| formula | theory | remark | energy change of the surface reaction, each species adsorbed on its own [eV] |
|---|---|---|---|
| reaction CH<sub>2</sub>CCH* → CH<sub>2</sub>* + CHC* on Si-terminated IrSi(011) (axes b < a < c) | r2SCAN+rVV10//rev-vdW-DF2 | not checked against measurements | 0.36 |